bare TiN(100) surface, Mo(CO)6 adsorbed on a full inhibitor layer of ethanethiol (bound by EtSH → C2H5S* + ½ H2; 5.0 per nm²), supercell area of 1.78 nm² by r2SCAN+rVV10 (remark: not checked against measurements; its electronic state is in doubt) => molecular E_ads, negative for exothermic adsorption -0.41 eV
clean ruthenium (10-10) surface, MoOCl4 adsorbed, supercell area of 0.92 nm² by r2SCAN+rVV10 (remark: a bond of the adsorbed molecule is much longer than in the gas; r2SCAN+rVV10's magnetism here may be an artefact) => molecular E_ads, negative for exothermic adsorption -6.32 eV
clean tungsten (110) surface, dicarbonyl(methylcyclopentadienyl)(nitrosyl)molybdenum adsorbed on a full inhibitor layer of aniline (bound by aniline → C6H6N* + ½ H2; 2.7 per nm²), supercell area of 1.48 nm² by rev-vdW-DF2//r2SCAN+rVV10 (remark: not checked against measurements) => molecular E_ads, negative for exothermic adsorption -0.75 eV
O-precovered Mo(110) (θ = 0.5 ML, threefold hollows, 2×1 structure), MoO2Cl2 adsorbed, supercell area of 1.12 nm² by r2SCAN+rVV10 (remark: not checked against measurements; a bond of the adsorbed molecule is much longer than in the gas) => molecular E_ads, negative for exothermic adsorption -2.54 eV
hydroxylated hexagonal La2O3(0001), with 10.0 OH per nm², tricarbonyl(trimethylenemethane)ruthenium adsorbed, 1.20 nm² cell by optB88-vdW//r2SCAN+rVV10 (remark: not checked against measurements; includes a rearrangement of the surface; the slab has a lower form; the surface has many forms, and lower ones may exist) => molecular E_ads, negative for exothermic adsorption -0.80 eV
a-SiO2 with 4.1 F/nm², bis(cyclopentadienyl)ruthenium adsorbed, supercell area of 1.45 nm² by HSE06-D3(BJ)//r2SCAN+rVV10 (remark: not checked against measurements; one patch of a glass that a learned potential made; the slab has a lower form) => molecular E_ads, negative for exothermic adsorption -0.72 eV
a-Al2O3 with an OH site density of 7.2 sites/nm², (cyclopentadienyl)indium adsorbed on a full inhibitor layer of aniline (bound by aniline + OH* → C6H6N* + H2O; 4.5 per nm²), supercell area of 1.11 nm² by rev-vdW-DF2//r2SCAN+rVV10 (remark: not checked against measurements; one patch of a glass that a learned potential made; the slab has a lower form) => molecular E_ads, negative for exothermic adsorption -0.30 eV
bare Cu(111), bis(ethylcyclopentadienyl)ruthenium adsorbed on a full inhibitor layer of p-toluidine (bound by toluidine → C7H8N* + ½ H2; 4.0 per nm²), 1.48 nm² cell by rev-vdW-DF2//r2SCAN+rVV10 (remark: not checked against measurements) => molecular E_ads, negative for exothermic adsorption -0.56 eV
β-Si3N4(0001) with 6.0 Si-H and 6.0 NH per nm², bis(ethylcyclopentadienyl)ruthenium adsorbed, 1.50 nm² cell by rev-vdW-DF2//r2SCAN+rVV10 (remark: not checked against measurements) => molecular E_ads, negative for exothermic adsorption -0.68 eV
amorphous WO3 with 4.1 OH per nm² (a model of tungsten's native oxide), carrying the product of O-H* + Ru(EtCp)(dmpd) → O-Ru(EtCp)* + Hdmpd, H2 adsorbed, supercell area of 1.46 nm² by HSE06-D3(BJ)//r2SCAN+rVV10 (remark: not checked against measurements; one patch of a glass that a learned potential made; the precursor's own reaction is doubtful) => molecular E_ads, negative for exothermic adsorption -0.48 eV
monoclinic HfO2(001) after amination to coverages of 3.8 nm⁻² bridging NH2 and 3.8 nm⁻² bridging OH, HfCl4 adsorbed on a full inhibitor layer of butanethiol (bound by BuSH + NH2* → C4H9S* + NH3; 3.8 per nm²), supercell area of 1.06 nm² by rev-vdW-DF2//r2SCAN+rVV10 (remark: not checked against measurements; the slab has a lower form) => molecular E_ads, negative for exothermic adsorption -0.29 eV
Si0.5Ge0.5(100)-(2×1), with one Cl on each dimer atom, Si3H8 adsorbed, 1.22 nm² cell by HSE06-D3(BJ)//r2SCAN+rVV10 (remark: not checked against measurements; one random arrangement of the alloy) => molecular E_ads, negative for exothermic adsorption -0.43 eV
a-TiO2 with an OH site density of 4.1 sites/nm², TiCl4 adsorbed on a full inhibitor layer of (dimethylamino)trimethylsilane (bound by SiMe3(NMe2) + H* → SiC3H9* + C2H7N; 3.4 per nm²), less one molecule per cell,, supercell area of 1.46 nm² by ωB97M-V//r2SCAN+rVV10 (remark: not checked against measurements; includes a rearrangement of the surface; it binds more strongly between the inhibitors; one patch of a glass that a learned potential made) => molecular E_ads, negative for exothermic adsorption -1.17 eV
clean cobalt (0001) surface, trimethoxy(propyl)silane adsorbed, supercell area of 1.47 nm² by r2SCAN+rVV10 => molecular E_ads, negative for exothermic adsorption -1.50 eV
amorphous MoO3 surface bearing 4.1 OH groups per square nanometer, a model of the native oxide on Mo metal, tricarbonyl(trimethylenemethane)ruthenium adsorbed on a full inhibitor layer of ethanol (bound by EtOH + OH* → C2H5O* + H2O; 3.4 per nm²), less one molecule per cell,, supercell area of 1.46 nm² by HSE06-D3(BJ)//r2SCAN+rVV10 (remark: not checked against measurements; one patch of a glass that a learned potential made) => molecular E_ads, negative for exothermic adsorption -0.79 eV
a-Ta2O5 with an OH site density of 4.7 sites/nm², MoCl5 adsorbed on a full inhibitor layer of trimethoxy(propyl)silane (bound by Si(nPr)(OMe)3 + H* → SiC5H13O2* + CH4O; 1.6 per nm²), supercell area of 1.27 nm² by r2SCAN+rVV10 (remark: not checked against measurements; one patch of a glass that a learned potential made; the slab has a lower form) => molecular E_ads, negative for exothermic adsorption -1.19 eV